gas-phase oxidative addition Rh(C2H4)Cp + SiHCl3 → RhH(SiCl3)(C2H4)Cp
functional: ωB97X-D3(BJ)
Hirshfeld charge of the rhodium atom in the product: 0.29 e